Simulation summary

When Ti3FeAl3Si2 (space group No. 189) is calculated with r2SCAN meta-GGA, the maximum sphere-projected spin moment is 1.18 μB.
When VCo5Al4 (space group No. 123) is calculated with r2SCAN meta-GGA, the maximum sphere-projected spin moment is 1.25 μB.
When Y2FeSn2 (space group No. 12) is calculated with r2SCAN meta-GGA, the maximum sphere-projected spin moment is 2.75 μB.
When Ag4PdF5 (space group No. 87) is calculated with r2SCAN meta-GGA, the maximum sphere-projected spin moment is 1.25 μB.
We ran r2SCAN meta-GGA on Sc5Co2Rh (space group No. 140) and found that its maximum sphere-projected spin moment is 0.79 μB.
We ran r²SCAN+rVV10 on K2NpSe3 (space group C2/m) and found that its maximum sphere-projected spin moment is 3.06 μB.
We ran r²SCAN+U on Li4CrOsO6 (space group No. 5) and found that its maximum sphere-projected spin moment is 2.39 μB.
When MoCrRh2 (space group No. 139) is calculated with r2SCAN meta-GGA, the maximum sphere-projected spin moment is 2.52 μB.
When MnGa2O4 (cubic, Fd-3m) is measured, the ordered moment is 3.6 μB (for Mn, 4.2 K). We ran r²SCAN+U on manganese gallate (space group No. 74) and found that its maximum sphere-projected spin moment is 4.17 μB and its energy change from the most favourable altermagnetic order to the most favourable competing order is -5.5 meV per magnetic atom.
We ran r2SCAN meta-GGA on Rh2CrAl (space group Fm-3m) and found that its maximum sphere-projected spin moment is 2.91 μB.
We ran r²SCAN+U+rVV10 on Cs3Mn2Br7 (space group I4/mmm) and found that its maximum sphere-projected spin moment is 4.52 μB.
Experimentally, Co3O4 (Fd-3m) has an ordered moment of 3.4 μB (spinel, for Co, neutron diffraction). We ran r²SCAN+U on spinel tricobalt tetroxide and found that its maximum sphere-projected spin moment is 2.45 μB.
When GdCu2Sn2 (space group P4/nmm) is calculated with r2SCAN meta-GGA, the maximum sphere-projected spin moment is 7.15 μB.
When Sr2YNpO6 (space group No. 14) is calculated with r²SCAN+U, the maximum sphere-projected spin moment is 1.84 μB and the energy change from the most favourable altermagnetic order to the most favourable competing order is -0.6 meV per magnetic atom.
When Rb4PaU3S12 (space group No. 229) is calculated with r²SCAN+rVV10, the maximum sphere-projected spin moment is 1.19 μB.
We ran r²SCAN+U on Ta2VO6 (space group No. 162) and found that its maximum sphere-projected spin moment is 2.31 μB.